crystal, system, method, remark, surface-normal component of the infrared intensity per cell [km/mol]
clean 2×1-reconstructed Si(001) surface, "band of the P-H stretch of PH2 bonded to Si (2 modes per cell) at the reacting site after the step PH3(g) → PH2* + H* (at the two atoms of one dimer (bare Si and bare Si)), 2.4 nm² cell", DFT (PBEsol), not checked against measurements; the product may have lower forms, 2.2